Computed values

We ran r2SCAN+rVV10 on initially clean Rh(100) after adsorption of 10.5 O atoms per nm² (cell area 1.15 nm²) (remark: a rebuilt layer, which a real surface needn't reach; from a provisional projection; its electronic state is in doubt) and found that its average ICOHP of the O-Rh bonds for added O coordinated to 3 Rh is -3.26 eV and its mean BO(O–Rh) by ICOBI, added O bonded to 3 Rh is 0.45.